At the transition-state theory on HSE06-D3(BJ)//r2SCAN+rVV10 level, the reaction O-H* + HfCl4 → O-HfCl3* + HCl at a full inhibitor layer of aniline (bound by aniline + OH* → C6H6N* + H2O; 4.2 per nm²) on Cu2O(100) with 5.6×10¹⁴ cm⁻² bridging OH (copper native oxide model) (in-plane cell area 1.43 nm², pressure of the gas 10 Pa) (remark: not checked against measurements; with estimated vibrations) shows a decadic logarithm of the rate coefficient in s⁻¹ for reaction out of the adsorbed state at 250 °C of -4.5.
According to transition-state theory on HSE06-D3(BJ)//r2SCAN+rVV10, the reaction MoO2Cl2 → MoO2Cl* + Cl* at a full inhibitor layer of butylphosphonic acid (bound by BuPO3H2 + OH* → PC4H10O3* + H2O; 3.3 per nm²), less one molecule per cell, on OH-terminated amorphous HfO2 (6.7 OH nm⁻²) (in-plane cell area 1.19 nm², pressure of the gas 10 Pa) (remark: not checked against measurements; one patch of a glass that a learned potential made; with estimated vibrations) has a decadic logarithm of the rate coefficient in s⁻¹ for reaction out of the adsorbed state at 400 °C of 10.6.
At the transition-state theory on optB88-vdW//r2SCAN+rVV10 level, the reaction O-H* + MoO2Cl2 → O-MoO2Cl* + HCl at a full inhibitor layer of butyltrihydroxysilane (bound by Si(nBu)(OH)3 + H* → SiC4H11O2* + H2O; 2.8 per nm²) on OH-terminated amorphous SiO2 (4.1 OH nm⁻²) (in-plane cell area 1.45 nm², pressure of the gas 10 Pa) (remark: not checked against measurements; an unconfirmed saddle; one patch of a glass that a learned potential made; the slab has a lower form; with estimated vibrations) shows a decadic logarithm of the rate coefficient in s⁻¹ for reaction out of the adsorbed state at 400 °C of 3.1.
At the transition-state theory on rev-vdW-DF2//r2SCAN+rVV10 level, the reaction Hf(OtBu)4 → Hf(OtBu)3* + OtBu* (Hf(OtBu)4 = tetrakis(tert-butoxo)hafnium) at a full inhibitor layer of ethanol (bound by EtOH → C2H5O* + ½ H2; 6.7 per nm²), less one molecule per cell, on pristine W(110) (in-plane cell area 1.48 nm², pressure of the gas 10 Pa) (remark: not checked against measurements; a higher saddle may lie on the way; an inhibitor lifts off the surface, over an unknown barrier; from a constrained structure, not a true saddle; includes a rearrangement of the surface; the inhibitors move aside, over an unknown barrier; the reference layer relaxed to a lower form; with estimated vibrations) shows a decadic logarithm of the rate coefficient in s⁻¹ for reaction out of the adsorbed state at 250 °C of -9.4.
At the transition-state theory on optB88-vdW//r2SCAN+rVV10 level, the reaction MoO2Cl* + H2 → (MoO2Cl·H2)* (with its H-H bond parted) on hydroxylated monoclinic ZrO2(-111), with 4.5 bridging OH per nm², carrying the product of O-H* + MoO2Cl2 → O-MoO2Cl* + HCl (in-plane cell area 1.33 nm², pressure of the gas 10 Pa) (remark: not checked against measurements; the precursor's own reaction is doubtful; with estimated vibrations) shows a decadic logarithm of the rate coefficient in s⁻¹ for reaction out of the adsorbed state at 250 °C of -7.3.
At the transition-state theory on rev-vdW-DF2//r2SCAN+rVV10 level, the reaction MoO2Cl2 → MoO2Cl* + Cl* at a full inhibitor layer of ethanol (bound by EtOH → C2H5O* + ½ H2; 5.7 per nm²) on pristine Ru(0001) (in-plane cell area 1.57 nm², pressure of the gas 10 Pa) (remark: not checked against measurements; from a constrained structure, not a true saddle; the adsorbed precursor is ionized, so this holds only at about one per cell; the inhibitors move aside, over an unknown barrier; the top may be a constrained point on the way into the layer; with estimated vibrations) shows a decadic logarithm of the rate coefficient in s⁻¹ for reaction out of the adsorbed state at 400 °C of 5.7.
According to transition-state theory on optB88-vdW//r2SCAN+rVV10, the reaction [C5H7O2]* + Ru(tmm)(CO)3 → [C5H7O2]Ru(tmm)(CO)2* + CO (Ru(tmm)(CO)3 = tricarbonyl(trimethylenemethane)ruthenium) at a full inhibitor layer of acetylacetone (enol) (bound by Hacac → C5H7O2* + ½ H2; 3.3 per nm²), less one molecule per cell, on bare Mo(110) (1.54 nm² cell, gas at 10 Pa) (remark: not checked against measurements; from a constrained structure, not a true saddle; the constraint may raise the top; with estimated vibrations) has a decadic logarithm of the rate coefficient in s⁻¹ for reaction out of the adsorbed state at 250 °C of -1.2.
At the transition-state theory on optB88-vdW//r2SCAN+rVV10 level, the reaction SiHCl3 → SiHCl2* + Cl* (opening one of the surface's Si-Si bonds) on silicon (100) surface, 2×1 dimer reconstruction, with one chlorine atom on each dimer atom (in-plane cell area 1.18 nm², pressure of the gas 10 Pa) (remark: r2SCAN+rVV10 missed its lab check on sticking probabilities; a higher saddle may lie on the way; an unconfirmed saddle; with estimated vibrations) shows a decadic logarithm of the rate coefficient in s⁻¹ for reaction out of the adsorbed state at 250 °C of -18.8.
According to transition-state theory on HSE06-D3(BJ)//r2SCAN+rVV10, the reaction Mo(CO)6 → Mo(CO)5* + CO at a full inhibitor layer of benzotriazole (bound by benzotriazole + NH2* → C6H4N3* + NH3; 3.4 per nm²) on non-crystalline Si3N4 with 4.3 surface NH2 and 4.3 surface NH per square nanometer (in-plane cell area 1.16 nm², pressure of the gas 10 Pa) (remark: not checked against measurements; a higher saddle may lie on the way; from a constrained structure, not a true saddle; its edge-sharing tetrahedra may be unusually reactive; one patch of a glass that a learned potential made; the constraint may raise the top; the slab has a lower form; with estimated vibrations) has a decadic logarithm of the rate coefficient in s⁻¹ for reaction out of the adsorbed state at 250 °C of -21.8.
According to transition-state theory on rev-vdW-DF2//r2SCAN+rVV10, the reaction O-H* + MoCl5 → O-MoCl4* + HCl at a full inhibitor layer of aniline (bound by aniline + OH* → C6H6N* + H2O; 4.5 per nm²) on OH-terminated amorphous Al2O3 (7.2 OH nm⁻²) (in-plane cell area 1.11 nm², pressure of the gas 10 Pa) (remark: not checked against measurements; from a constrained structure, not a true saddle; one patch of a glass that a learned potential made; the slab has a lower form; with estimated vibrations) has a decadic logarithm of the rate coefficient in s⁻¹ for reaction out of the adsorbed state at 400 °C of -22.2.
According to transition-state theory on optB88-vdW//r2SCAN+rVV10, the reaction [C2H5O]* + Ru(EtCp)(dmpd) → dmpd* + [C2H5O]Ru(EtCp) (Ru(EtCp)(dmpd) = (2,4-dimethylpentadienyl)(ethylcyclopentadienyl)ruthenium) at a full inhibitor layer of ethanol (bound by EtOH → C2H5O* + ½ H2; 6.7 per nm²), less one molecule per cell, on TiN(100) (clean surface) (in-plane cell area 1.78 nm², pressure of the gas 10 Pa) (remark: not checked against measurements; from a constrained structure, not a true saddle; with estimated vibrations) has a decadic logarithm of the rate coefficient in s⁻¹ for reaction out of the adsorbed state at 250 °C of -42.3.
According to transition-state theory on rev-vdW-DF2//r2SCAN+rVV10, the reaction [C5H7O2]* + Ru(EtCp)2 → EtCp* + [C5H7O2]Ru(EtCp)* (Ru(EtCp)2 = bis(ethylcyclopentadienyl)ruthenium) at a full inhibitor layer of acetylacetone (enol) (bound by Hacac + OH* → C5H7O2* + H2O; 3.1 per nm²), less one molecule per cell, on OH-terminated amorphous Ta2O5 (4.7 OH nm⁻²) (in-plane cell area 1.27 nm², pressure of the gas 10 Pa) (remark: not checked against measurements; a lower path may exist; from a constrained structure, not a true saddle; one patch of a glass that a learned potential made; the constraint may raise the top; the slab has a lower form; with estimated vibrations) has a decadic logarithm of the rate coefficient in s⁻¹ for reaction out of the adsorbed state at 250 °C of -29.4.
According to transition-state theory on ωB97M-V//r2SCAN+rVV10, the reaction O-[C3H9Si]* + HfCl4 → O-HfCl3* + [C3H9Si]Cl at a full inhibitor layer of (dimethylamino)trimethylsilane (bound by SiMe3(NMe2) + H* → SiC3H9* + C2H7N; 2.7 per nm²), less one molecule per cell, on amorphous WO3 with 4.1 OH per nm² (a model of tungsten's native oxide) (1.46 nm² cell, gas at 10 Pa) (remark: not checked against measurements; one patch of a glass that a learned potential made; with estimated vibrations) has a decadic logarithm of the rate coefficient in s⁻¹ for reaction out of the adsorbed state at 250 °C of -7.7.
At the transition-state theory on optB88-vdW//r2SCAN+rVV10 level, the reaction [CH3S]* + Ru(EtCp)2 → EtCp* + [CH3S]Ru(EtCp)* (Ru(EtCp)2 = bis(ethylcyclopentadienyl)ruthenium) at a full inhibitor layer of methanethiol (bound by MeSH → CH3S* + ½ H2; 6.1 per nm²) on pristine Cu(111) (in-plane cell area 1.48 nm², pressure of the gas 10 Pa) (remark: not checked against measurements; a lower path may exist; from a constrained structure, not a true saddle; with estimated vibrations) shows a decadic logarithm of the rate coefficient in s⁻¹ for reaction out of the adsorbed state at 250 °C of -3.8.
According to transition-state theory on rev-vdW-DF2//r2SCAN+rVV10, the reaction N-H* + Mo(C6H6)2 → N-Mo(C6H6)(C6H6·H)* on AlN(0001), with NH2 on three in four of the top Al atoms and NH3 on the rest (1.00 nm² cell, gas at 10 Pa) (remark: this method missed its lab check on sticking probabilities; a lower path may exist; an upper limit; the polar slab has an unscreened field; with estimated vibrations) has a decadic logarithm of the rate coefficient in s⁻¹ for reaction out of the adsorbed state at 250 °C of -20.9.
At the transition-state theory on HSE06-D3(BJ)//r2SCAN+rVV10 level, the reaction O-H* + Ru(tmm)(CO)3 → O-Ru(CO)3(tmm·H)* (Ru(tmm)(CO)3 = tricarbonyl(trimethylenemethane)ruthenium) at a full inhibitor layer of acetylacetone (enol) (bound by Hacac + OH* → C5H7O2* + H2O; 2.8 per nm²), less one molecule per cell, on wurtzite-structure (B4) CoO(0001) with 5.7 bridging OH per nm², standing in for the native oxide of cobalt (in-plane cell area 1.40 nm², pressure of the gas 10 Pa) (remark: not checked against measurements; from a constrained structure, not a true saddle; the true top may be higher; with estimated vibrations) shows a decadic logarithm of the rate coefficient in s⁻¹ for reaction out of the adsorbed state at 250 °C of -4.1.